DFT results

Tm2Au (space group Pnma, no. 62) was studied in r2SCAN, where its permittivity at 633 nm (ε1) equals -0.39 and its permittivity at 633 nm (ε2) equals 20.
PdAu2In2 (space group R-3m, no. 166) was studied in r2SCAN, where its permittivity at 633 nm (ε1) equals -6.6 and its permittivity at 633 nm (ε2) equals 15.
Within r2SCAN, La3Rh2Al4 (space group C2/m) is found to have a permittivity at 633 nm (ε1) of -4.2 and a permittivity at 633 nm (ε2) of 17.
ZrTaCr (space group Imma) was studied in r2SCAN, where its permittivity at 633 nm (ε1) equals -3.6 and its permittivity at 633 nm (ε2) equals 31.
Mo2RhPt (space group Pmm2, no. 25) was studied in r2SCAN, where its permittivity at 633 nm (ε1) equals 11 and its permittivity at 633 nm (ε2) equals 34.
La3Ag2In2 (space group C2/m, no. 12) was studied in r2SCAN, where its permittivity at 633 nm (ε1) equals -5.0 and its permittivity at 633 nm (ε2) equals 15.
Within r2SCAN, CePdSn (space group Pnma, no. 62) is found to have a permittivity at 633 nm (ε1) of 2.0 and a permittivity at 633 nm (ε2) of 17.
PrZn2 (space group Imma, no. 74) was studied in r2SCAN, where its permittivity at 633 nm (ε1) equals -4.9 and its permittivity at 633 nm (ε2) equals 18.
Mg4ZrNb3N8 (space group R-3m, no. 166) was studied in r2SCAN, where its permittivity at 633 nm (ε1) equals 3.6 and its permittivity at 633 nm (ε2) equals 0.46.
Zr3PtCu2Al3 (space group P-62m, no. 189) was studied in r2SCAN, where its permittivity at 633 nm (ε1) equals 1.5 and its permittivity at 633 nm (ε2) equals 21.
RhZn6 (space group Cmmm) was studied in r2SCAN, where its permittivity at 633 nm (ε1) equals -0.93 and its permittivity at 633 nm (ε2) equals 14.
Within r2SCAN, MgCu3Au4 (space group Pmma) is found to have a permittivity at 633 nm (ε1) of -13 and a permittivity at 633 nm (ε2) of 7.7.
Ca6Zn5Ga (space group Cmmm, no. 65) was studied in r2SCAN, where its permittivity at 633 nm (ε1) equals -3.0 and its permittivity at 633 nm (ε2) equals 8.8.
Within r2SCAN, Ni8GaAs2 (space group C2/m, no. 12) is found to have a permittivity at 633 nm (ε1) of -5.3 and a permittivity at 633 nm (ε2) of 20.
Sc6BiSb5 (space group C2/m) was studied in r²SCAN+rVV10, where its permittivity at 633 nm (ε1) equals 8.2 and its permittivity at 633 nm (ε2) equals 16.
Within r2SCAN, Sc2Rh5B2As (space group P4/mbm) is found to have a permittivity at 633 nm (ε1) of 7.3 and a permittivity at 633 nm (ε2) of 21.